Computed values

r²SCAN gives the neutral point defect Va_O in La2TaVO6 (P21/c) (in the oxygen-rich limit) a formation energy of 5.7 eV.